First-principles data

[HSE06] defect chalcopyrite CdGa2S4 (I-4): computed least direct gap = 3.37 eV, computed band gap with spin-orbit coupling = 3.33 eV; vs observed: smallest direct gap = 3.44 eV (direct, optical absorption), band gap = 3.44 eV (defect chalcopyrite, 298 K)
[r²SCAN] tetragonal Mg₂LaSi₂ (P4/mmm): bulk modulus = 69 GPa
[r2SCAN+U] monoclinic V₃Mg₂O₉ (Cc): formation energy = -2.54 eV/atom
[r2SCAN+U] monoclinic NiMg₈Cu₁₅O₃₂ (C2/m) (remark: the magnetic order is undecided): net magnetic moment = 0.02 μB/atom